Calculated properties

## thermal ALD of Rh on Rh(100) from Rh(MeCp)(chd), then CH3OH, doses: 10 Pa for 2 s then 100 Pa for 10 s, with 5 s purges, chd: 1,3-cyclohexadiene
a mean-field microkinetic model on optB88-vdW//rev-vdW-DF2 (worse than guessing on published processes) results
remark: this model missed its lab check; the model has no sink for the precursor's carbon, so any that stays limits growth; no growth of Rh, with solid C favoured; that may be false, as this functional puts deposition too far uphill
net Rh gain per ALD cycle at a substrate temperature of 100 °C: 0.00 atoms/nm²
net Rh gain per ALD cycle at a substrate temperature of 200 °C: 0.00 atoms/nm²
net Rh gain per ALD cycle at a substrate temperature of 300 °C: 0.00 atoms/nm²
net Rh gain per ALD cycle at a substrate temperature of 400 °C: 0.00 atoms/nm²